r2SCAN gives the La-Ni-Ga compound La3Ni7Ga4 in C2/m, No. 12 a resistivity–mean free path product along the worst axis of 34.7 ×10⁻¹⁶ Ω m².
r2SCAN gives the Sr-Ag-In compound SrAg3In4 in P4/mmm, No. 123 a resistivity–mean free path product along the worst axis of 24.0 ×10⁻¹⁶ Ω m².